crystal; space group; case; method; remark; result
amorphous oxide of In and Ga in the atomic ratio 2:1; -; O atom (bonded to 2 In and 1 Ga at 1.82 to 2.25 Å), defect-free, quenched sample 6; HSE06 on r2SCAN geometries; "such values missed their lab check; a learned potential made the glass"; C_Q(¹⁷O) 5.50 MHz
isolated V adatom on W(110); -; -; r2SCAN+rVV10; "this method missed its lab check on barriers; functionals disagree on its spin"; hopping barrier along the easiest diffusion direction 0.567 eV
near-interfacial V_O defect with one N atom added, a-Al₂O₃ on a-InGaZnO₄; -; 2.5 Å into the amorphous InGaZnO4 from interface 2; r2SCAN meta-GGA; "one site in one model; the glass itself may hold the carrier; the defect moves or rebonds away from this site; an unsure charge correction; the same calculation in HSE06 missed its lab check"; E_t − E_v (+5/+4), a-InGaZnO₄ 0.49 eV
aqueous equilibrium [La(H2O)9]³⁺ + Br⁻ ⇌ [LaBr(H2O)7]²⁺ + 2 H2O; -; -; ωB97M-V/SMD//B3LYP-D4 with 12 explicit outer waters; "this method missed its lab check; the method's mean absolute error on like measurements is 2.5 log units; a species often fell apart among outer waters"; "log K for binding at 25 °C -4.2; ΔG°_rxn(25 °C) 24.1 kJ mol⁻¹"
an isolated pair of neutral Hf and Tl atoms; -; lowest electronic state found, relative to the separate atoms; scalar-relativistic MP2; "not checked against measurements; lacks spin-orbit coupling, which matters here"; "interaction energy ΔE_int at 1.2 Å 133.7 eV; interaction energy ΔE_int at 1.3 Å 88.20 eV; interaction energy ΔE_int at 1.4 Å 58.86 eV; interaction energy ΔE_int at 1.5 Å 39.63 eV; interaction energy ΔE_int at 1.8 Å 11.73 eV; interaction energy ΔE_int at 2 Å 4.697 eV"
cadmium telluride (CdTe); -; point defect Cu_{Cd}, charge -1, atom: Te with 1 Cu at 2.61 Å and 3 Cd at 2.82 Å, 2.6 Å from the defect; HSE06 ΔSCF on r2SCAN geometries; such values missed their lab check, which had only other elements; Te 3d core-level shift relative to the perfect crystal -0.44 eV
O-covered Ir(111) (0.25 ML, fcc sites, 2×2); -; O atom (bonded to S) of intact adsorbed SOCl2, coverage 0.98 per nm²; r2SCAN ΔSCF on r2SCAN+rVV10 geometries; at best metastable, as a reacted form is lower; binding energy of the O 1s photoemission line (zero at the Fermi level, calibrated using one measured line) 530.78 eV
HfO₂ (polar orthorhombic Pca2₁) doped with Ba on 6.25% of the cation sublattice and charge-balanced by vacancies on 3.12% of O sites; -; (111) film at +2% biaxial strain, one quasi-random Hf30Ba2O62 cell, single domain, axis 1 the long one and 3 along the polarization as counted from fluorite; DFT (PBEsol); "not checked against measurements; the polar phase is strongly distorted; functionals disagree widely"; substrate-clamped piezoelectric constant d33,f in the out-of-plane direction 2.50 pm/V
interstitial oxygen close to the interface of m-HfO₂(001) with amorphous SiO₂; -; 5.2 Å into the amorphous SiO2 from interface 2, bonded to 1 O + 2 Si at charge +1, bonded to 2 Si at charge -2; HSE06 hybrid DFT; one site in one model; "total spin magnetic moment (q = 0) 0.00 μB; O–O bond length, the shortest bond of the O atom, in charge state 0 1.431 Å; IAO charge of the O atom, charge state 0 -0.48 e"
an extra Ar atom in amorphous WSi2; -; in one cell, at the highest saddle of the easiest endless path, with nearby atoms W 2.59, Si 2.61, Si 2.62, Si 2.65, Si 2.70, W 3.21, W 3.32 Å away; r2SCAN meta-GGA; "a learned potential made the glass; no mode is imaginary here, as the unstable one also moves the host"; "lowest of the three Ar vibrational frequencies with host atoms fixed 48 cm^-1; Ar local vibrational mode (LVM) frequency (middle of three, fixed host) 247 cm^-1; Ar vibrational frequency (frozen host, highest of three modes) 296 cm^-1"
initially unpassivated GaAs(110) with bromine adsorbed to an areal density of 5.9 atoms/nm²; -; reaction Br(g) → Br(surface), 1.35 nm² cell; r2SCAN+rVV10; "this method missed its lab check on metals; a rebuilt layer, which a real surface needn't reach"; coverage-averaged reaction energy, 0 → this coverage -2.90 eV
gas-phase proton-transfer reaction W(OH)F₅ + H₂O → W(OH)₂F₄ + HF; -; -; r2SCAN-D4//ωB97X-D3(BJ); the same calculation in ωB97M-V missed its lab check on activation energies; H(TS) − H(separated reactants) at 298 K on the singlet (S = 0) surface 47.7 kJ mol⁻¹
dissociation of adsorbed CH₃CHCH₃ into CH₃CCH₃* and H* on Al-terminated NiAl(100); -; -; r2SCAN+rVV10//rev-vdW-DF2; the same calculation in rev-vdW-DF2 missed its lab check; activation energy from the adsorbed reactant 1.29 eV
adsorbate cyclo[CH₂CH₂CH₂CH₂CH₂] on a Ti₅Si₃(0001) slab with Si and Ti both in the terminating layer; -; -; rev-vdW-DF2; "this method missed its lab check; the program warned about an electronic state"; "adsorption energy, with more negative values meaning stronger binding -0.64 eV; formation energy relative to CH₄(g) and H₂(g) 2.82 eV"
alpha-quartz SiO2; P3221; Sn on Si's site next to interstitial Cu, charge 0, spin 1/2, about C1 symmetry, nucleus: Si with 4 O at 1.59 to 1.62 Å, 3.21 Å from the atom with the most spin; DD-PBE0 on HSE06 geometries; "this charge is never the stable one; the isotropic part lacks core polarization"; "²⁹Si isotropic hyperfine coupling constant -1.84 MHz; ²⁹Si anisotropic HFCC A_aniso (A∥ = A_iso + 2A_aniso) -1.21 MHz"
gaseous Rh(dmae); -; name: (2-dimethylaminoethoxo)rhodium; G0W0@ωB97X-D3(BJ)//ωB97X-D3(BJ); "not checked against measurements; a ground state's spin is unsure; spin-contaminated"; "BE of occupied level 7 (levels counted from the highest, degeneracies grouped) 11.0 eV; BE of occupied level 8 (levels counted from the highest, degeneracies grouped) 12.7 eV; BE of occupied level 9 (levels counted from the highest, degeneracies grouped) 13.0 eV; BE of occupied level 10 (levels counted from the highest, degeneracies grouped) 13.3 eV; BE of occupied level 11 (levels counted from the highest, degeneracies grouped) 13.7 eV; BE of occupied level 12 (levels counted from the highest, degeneracies grouped) 14.5 eV"
P diffusion along the coincidence interface of Cu(111) with β-Si₃N₄(0001); -; matched at 9:1 surface cells, rotated by 0°, Si3N4 strained by -0.3% and -0.3%; RPBE; "the same calculation in r2SCAN missed its lab check; an idealized interface; may depend on the cell's width"; "diffusion barrier of the P interstitial or interstitialcy along [1̄01] 1.16 eV; diffusion barrier of the P interstitial or interstitialcy along [12̄1] 1.16 eV"
an extra Na atom in amorphous WSi2; -; relaxed from the largest voids, mean over sites; RPBE on r2SCAN geometries; "not checked against measurements; a learned potential made the glass"; solution energy with respect to elemental bulk Na 1.01 eV
gallium nitride (GaN); -; nearest-neighbor P_{N}–S_{N} pair, charge +1, atom: Ga with 2 N at 1.89 Å, 1 P at 2.18 Å and 1 S at 2.25 Å, 2.2 Å from the defect; r2SCAN meta-GGA; -; "ground-state partial charge on gallium from Bader analysis 1.35 e; Bader charge difference Δq of Ga (defective minus pristine crystal) -0.26 e"
m-hafnium oxide; -; nearest-neighbor S_{O}–v_{O} pair, on the O site with 3 Hf neighbours at a mean 2.08 Å and the O site with 3 Hf neighbours at a mean 2.08 Å, net spin 1 μB at charge +1 and 0 μB at charge 0, in a metastable form at charge 0; DD-r2SCAN; -; "ε(+/0) − E_v 4.99 eV; E_c − ε(+/0) 1.59 eV"
amorphous Ta2O5 between TiN(001) electrodes with 5.2 more O per nm²; -; "Ti atom (bonded to 5 N at 1.93 to 2.13 Å; 2.2 Å from the defect's centre; in the electrode's outer plane) at an O vacancy (1.9 Å into the amorphous Ta2O5 from the electrode's outer plane) in a stack"; PBEsol ΔSCF on r2SCAN geometries; "atoms' shifts narrowly missed their lab check; one small model of the interface; a lower structure may be missing"; "Ti 2p3/2 CEBE (zero at E_F, scale calibrated to one measured line) 455.92 eV; ΔBE of Ti 2p (reference: mean line inside the electrode, defect absent) 0.42 eV; Ti 2p core-level shift in the initial-state approximation, relative to the average for atoms inside the electrode in the absence of the defect 0.36 eV; core-hole relaxation part of the Ti 2p chemical shift with respect to the average line inside the electrode in the pristine structure 0.06 eV"
bixbyite indium oxide; -; nearest-neighbor Zr_{In}–Fᵢ pair, charge +1, spin 1/2, on the In site with 6 O at a mean 2.19 Å, about C1 symmetry, nucleus: In with 6 O at 2.11 to 2.33 Å, 2.33 Å from the atom with the most spin; HSE06 hybrid DFT; "a lower, rearranged state exists; the isotropic part lacks core polarization"; "indium-115 isotropic HFC constant -38.6 MHz; ¹¹⁵In anisotropic HF coupling A_aniso (A∥ = A_iso + 2A_aniso) -1.33 MHz"
clean Mo(110); -; band of the C-H stretch of CH bonded to two C and two Mo (4 modes per cell) at the reacting site before the step C5H5* + H* → CpH (earlier: CpH dissociates at a bond to H), 1.1 nm² cell; r2SCAN+rVV10; such values missed their lab check in r2SCAN+rVV10; "minimum harmonic wavenumber among the band's modes 3114 cm^-1; highest harmonic frequency in the band 3135 cm^-1"
NbI₅/NbSi₂(101̄2) (Si termination, CH₃ precoverage 6.5 nm⁻²); -; 1.53 nm² cell; rev-vdW-DF2; "the surface itself rearranges; includes a transfer of charge that depends on the cell, and is probably overstated; may include a further rebuilding of the surface"; max. Nb-I bond length (adsorbate) 2.76 Å